Computed values

DFT (LDA) run on Ge4STe2Se (Pm) finished: heat of formation = -0.14 eV atom⁻¹
vdW-DF run on ordered PtGe0.5Si0.5 (No. 51) (remark: doubtful: it includes the strain energy of another functional's geometry) finished: heat of formation = -0.25 eV atom⁻¹
WC run on ordered Al0.75In0.25N (No. 8) (remark: doubtful: it includes the strain energy of another functional's geometry) finished: heat of formation = -1.03 eV atom⁻¹
PET-OMat-S (machine-learned potential) run on SnGeSeTe (P21/m), sheet, 1 layer (remark: doubtful: it includes the strain energy of another functional's geometry) finished: heat of formation = -0.18 eV atom⁻¹
PBE+D3(BJ) run on In2GaSe3 (No. 8), sheet, 1L finished: heat of formation = -0.44 eV atom⁻¹
DFT (LDA) run on GaInO3 (No. 155) (remark: doubtful: it includes the strain energy of another functional's geometry) finished: heat of formation = -2.00 eV atom⁻¹
DFT-PBEsol run on Ta2WNb3C3N3 (No. 157) finished: heat of formation = -0.86 eV atom⁻¹
r²SCAN+SOC run on SnSi4C3Ge2 (No. 160) (remark: doubtful: it includes the strain energy of another functional's geometry) finished: heat of formation = 0.39 eV atom⁻¹
DFT (LDA) run on In4B2P3As3 (No. 8) finished: heat of formation = -0.02 eV atom⁻¹
AM05 run on TaTe4 (No. 124) (remark: doubtful: it includes the strain energy of another functional's geometry) finished: heat of formation = -0.27 eV atom⁻¹
DFT-PBEsol run on Cs5AgS3 (No. 189) (remark: doubtful: it includes the strain energy of another functional's geometry) finished: heat of formation = -0.84 eV atom⁻¹
DFT-PBEsol run on stishovite (SiO2) (No. 136) (remark: doubtful: it includes the strain energy of another functional's geometry) finished: heat of formation = -2.80 eV atom⁻¹ [experiment: formation enthalpy -874.4 kJ/mol (stishovite, 298 K)]